Calculated properties

Compound, Space group, Functional, Bulk modulus K [GPa]
Co3AlO6, R3, r²SCAN, 272
MgSi2P2Cl2, R-3m, r2SCAN+rVV10, 33
NaSnP, P63mc, r2SCAN+rVV10, 36
TiNbS4, P63/mmc, r2SCAN+rVV10, 47
KNaSb2O6, R-3, r²SCAN, 80
Sc6O5N, P4/mmm, r²SCAN, 195
ScHfZrN3, Imm2, r²SCAN, 253
Cs2PbCl2F2, I4/mmm, r2SCAN+rVV10, 28
PbPt6O8, Pm-3, r²SCAN, 201
V3Co2PN, P4/mmm, r²SCAN, 207
Lu2Co3Ni, P4332, r²SCAN, 127
La3Cu2O6, I4/mmm, r²SCAN, 140
Ca2MgTe3, P-3m1, r2SCAN+rVV10, 45
Ca2BiNbO6, P21/c, r²SCAN, 139
NaGdFe2Ti4O12, P42mc, r2SCAN+U, 187
TlSrHfTaO6, P4/nmm, r²SCAN, 185
La2O, P4/mmm, r²SCAN, 74
La2Ti5O13, C2, r²SCAN, 144
Ca4DyO5, P63/mmc, r²SCAN, 123
Ag2TiS3, P31m, r2SCAN+rVV10, 79
MgCo6Si6, P6/mmm, r²SCAN, 204
Co4InGe3, R3, r²SCAN, 155
BeGeN2, Pmc21, r²SCAN, 212
CaSc3O5, Cmcm, r²SCAN, 165
Pd12O6BrCl11, C2, r²SCAN, 55
CaPb2TeO6, P-3, r²SCAN, 23
Ni3CuAl5, R3m, r²SCAN, 147
Mg12GaP3N4, P4/mmm, r²SCAN, 94
HgGa2Si4Se2, P63/mmc, r2SCAN+rVV10, 39
Ba2CaAgHf3TaO12, P1, r²SCAN, 156
ordered Ge0.5Si0.5O2, Cmmm, r2SCAN+rVV10, 289
BPH2, P3m1, r2SCAN+rVV10, 41